Simulation summary

Al4 Rh2 Ru1 (#160) / HSE06 (remark: doubtful: the average over energy may be far from the value at the Fermi level itself, and can even change the other way) / density of states within about 0.2 eV of the Fermi energy: 0.481 states/eV per atom
Ti5Ni3 (P4/mmm), +2.4% biaxial strain in the (001) plane / PBEsol / density of states within about 0.2 eV of the Fermi energy: 1.101 states/eV per atom / strain energy: 4.629 meV per atom / average in-plane stress (tensile positive): 2.642 GPa
Sc2BiSe (Pmmn) / optB86b-vdW / density of states within about 0.2 eV of the Fermi energy: 0.497 states/eV per atom
Ge3 S2 Te4 (#156), -0.5% isotropic strain within the (0001) plane / HSE06 / density of states within about 0.2 eV of the Fermi energy: 0.503 states/eV per atom
Ni1 Pd5 Si3 (#119) / PBEsol / density of states within about 0.2 eV of the Fermi energy: 0.464 states/eV per atom
PdPtNiTe6 (P312) / PBEsol+SOC / density of states within about 0.2 eV of the Fermi energy: 0.469 states/eV per atom
Co2Pd2Cu (I4mm) / PBEsol / density of states within about 0.2 eV of the Fermi energy: 0.854 states/eV per atom / spin polarisation in the vicinity of the Fermi level: -53.91 % / largest local magnetic moment (spin contribution): 1.790 μB / μ_orb of the most magnetic element: 0.071 μB / polycrystalline shear modulus in the Voigt-Reuss-Hill approximation: 78.55 GPa / E_VRH: 208.9 GPa
Co1 Ge2 Pt2 Ti1 (#187), P = 3 GPa / PBEsol / density of states within about 0.2 eV of the Fermi energy: 0.934 states/eV per atom / spin polarisation in the vicinity of the Fermi level: -7.07 % / largest local magnetic moment (spin contribution): 0.440 μB
Co1 Ga1 Mn1 Ti1 (#216), -2.4% isotropic strain within the (001) plane / mTASK / density of states within about 0.2 eV of the Fermi energy: 0.407 states/eV per atom / average v_F: 3.228 10⁵ m/s / spin polarisation in the vicinity of the Fermi level: -4.78 % / largest local magnetic moment (spin contribution): 3.874 μB
Cu2 Nb1 Ti3 (#123), -1.2% isotropic strain within the (100) plane / vdW-DF-C09 / density of states within about 0.2 eV of the Fermi energy: 1.416 states/eV per atom
Ge3 Hf4 Si1 Ti2 (#38), uniaxial strain ε = +2.4% along [100] / r2SCAN+D3(BJ) / density of states within about 0.2 eV of the Fermi energy: 0.769 states/eV per atom / strain energy: 5.969 meV per atom / axial stress under uniaxial loading (tensile positive): 4.423 GPa
LiCo2SbSe4 (I-42m) / r²SCAN / density of states within about 0.2 eV of the Fermi energy: 0.824 states/eV per atom
Ga3 Rh2 Ru1 Sc3 (#189) / r²SCAN (remark: doubtful) / density of states within about 0.2 eV of the Fermi energy: 0.719 states/eV per atom
Co1 Fe4 Ni1 Pd2 (#139), -1.2% isotropic strain within the (001) plane / HSE06 / density of states within about 0.2 eV of the Fermi energy: 0.357 states/eV per atom / spin polarisation in the vicinity of the Fermi level: -43.14 % / largest local magnetic moment (spin contribution): 3.243 μB
Fe1 Hf2 Mn3 (#166) / PBEsol / density of states within about 0.2 eV of the Fermi energy: 0.955 states/eV per atom / spin polarisation in the vicinity of the Fermi level: 7.05 % / largest local magnetic moment (spin contribution): 1.465 μB / MAE (positive for easy axis): -0.244 meV per atom / magnetocrystalline anisotropy constant K (K > 0 for an easy axis): -2.894 MJ/m³ / μ_orb of the most magnetic element: 0.053 μB
Fe1 Nb1 Ta4 (#12) / PBEsol / density of states within about 0.2 eV of the Fermi energy: 0.738 states/eV per atom / spin polarisation in the vicinity of the Fermi level: 0.04 % / largest local magnetic moment (spin contribution): 0.335 μB